Calculated properties

BaPtV$_{2}$O$_{8}$ in P-3
functional: DFT (r2SCAN)
energy above hull: 12 meV/atom
cohesive energy: 5.59 eV/atom
density: 5.39 g/cm³
formation energy with spin-orbit coupling: -2.286 eV/atom

ordered SrAu$_{3}$In$_{0.5}$Al$_{0.5}$ in C2/m
functional: DFT (r2SCAN)
unscreened plasma energy of free electrons: 4.05 eV
least unscreened plasma energy over polarisations: 3.09 eV
plasmonic quality −ε1/ε2 at 633 nm: 0.71
sunlight absorbed by an opaque piece: 31 %
daylight through a 10 nm film: 32 %
width of hyperbolic range: 0.00 eV

Co$_{2}$Fe$_{3}$Ti(PO$_{4}$)$_{6}$ in R3
functional: r2SCAN+U
elastic constant (C15): -2.7 GPa

K$_{2}$AcNb$_{2}$O$_{7}$ in I4/mmm
functional: DFT (r2SCAN)
states at Fermi level with spin-orbit coupling: 0.09 per eV per atom

Zr$_{5}$Pd$_{9}$P$_{7}$ in Amm2
functional: DFT (r2SCAN)
elastic constant (C44): 47.0 GPa
elastic constant (C55): 66.6 GPa
elastic constant (C66): 74.9 GPa

Cu2HgSnTe2Se2 in Fmm2
functional: r2SCAN+rVV10
resistivity times mean free path along worst axis: 547 ×10⁻¹⁶ Ω m²

NaRuH2Cl8 in No. 12
functional: r2SCAN+rVV10 shifted to the HSE06 gap
refractive index at 589 nm (at 5° from c): 2.56
refractive index at 589 nm (nearly perpendicular to the bc plane): 3.13
refractive index at 589 nm (along b): 2.98

BaTa2O6 in P-31m
functional: hybrid DFT (HSE06)
computed least direct gap: 6.14 eV
computed band gap with spin-orbit coupling: 5.92 eV
computed least direct gap with spin-orbit coupling: 6.09 eV
lab value: BaTa2O6 (orthorhombic): band gap = 4.1 eV; BaTa2O6 (tetragonal, P4/mbm): band gap = 3.8 eV

Cs2KGdCl6 in Fm-3m, 155Gd Mössbauer spectrum
functional: r2SCAN+rVV10
isomer shift against a source in SmPd3 (Gd): 0.49 mm/s
quadrupole coupling (Gd): 0.00 mm/s

C$_{17}$H$_{15}$ClCuN$_{2}$O$_{2}$ in P-1
functional: r2SCAN+rVV10
magnetic moment: 0.00 μB per atom

Sr3Ag7Sb4 in C2/m
functional: DFT (r2SCAN)
states at the Fermi level: 0.13 per eV per atom

ordered LaSe$_{0.75}$S$_{0.25}$ in Cmmm
functional: r2SCAN+rVV10
unscreened plasma energy of free electrons: 3.85 eV
least unscreened plasma energy over polarisations: 3.34 eV
lowest plasmon: 11.55 eV
plasmonic quality −ε1/ε2 at 633 nm: 0.93
sunlight absorbed by an opaque piece: 42 %
daylight through a 10 nm film: 74 %